Computed values

| Formula | Symmetry | Case | Method | Remark | Result |
|---|---|---|---|---|---|
| monoclinic Au2Ni2In2BiSb | Pm | - | OFR2 | - | DOS within ~0.2 eV of EF 0.532 states/eV per atom |
| orthorhombic ordered Hf0.25Ti0.75Si | Pmmm | - | SCAN | - | DOS within ~0.2 eV of EF 0.517 states/eV per atom |
| orthorhombic Nb2TiN3 | Immm | +1.5% (100) biaxial strain | r²SCAN | - | DOS within ~0.2 eV of EF 0.420 states/eV per atom; strain energy per atom 7.981 meV/atom; average in-plane stress (tensile positive) 8.022 GPa |
| Au4GeSb3 | Pm-3m | - | PBEsol | - | DOS within ~0.2 eV of EF 0.457 states/eV per atom |
| PbHgS2 | P4/mmm | - | BEEF-vdW | - | DOS within ~0.2 eV of EF 0.242 states/eV per atom; mean Fermi speed 6.068 10⁵ m/s |
| rock-salt HfN | Fm-3m | +2.4% strain along the [111] axis, no transverse cell relaxation | WC | - | DOS within ~0.2 eV of EF 0.311 states/eV per atom; mean Fermi speed 10.48 10⁵ m/s; strain energy per atom 8.815 meV/atom; tension-positive uniaxial stress 10.15 GPa |
| tetragonal MnCdAl2 | I4/mmm | - | r²SCAN | not the ground state | DOS within ~0.2 eV of EF 0.538 states/eV per atom; mean Fermi speed 4.583 10⁵ m/s; spin polarization P close to the Fermi level -53.00 %; largest on-site spin moment 2.933 Bohr magnetons |
| orthorhombic PdO2F | C2221 | -1.5% (010) biaxial strain | OFR2 | - | DOS within ~0.2 eV of EF 0.472 states/eV per atom |